First-principles data

r²SCAN run on substitutional Ru on Ni sites at the (101) twin boundary of MnP-type NiSi, substituting for Ni 1.8 Å from the boundary plane, one solute atom per 1.01 nm² (remark: not checked against measurements) finished: E_seg relative to a substitutional site in bulk NiSi (negative if bound) = 0.21 eV